DFT results

Compound & Space group & Method & Remark & Enthalpy of mixing ΔH_mix from the R-3m end members Bi2Te2S and Sb2Te2S [meV/atom] \\
\hline
BiSbTe2S & P2/m, No. 10 & r2SCAN+D4 & doubtful: it includes the strain energy of another functional's geometry & 2.334 \\